First-principles data

Q: What does r²SCAN give for CsCl-type thorium monotelluride (100)?
A: The workfunction is 4.37 eV.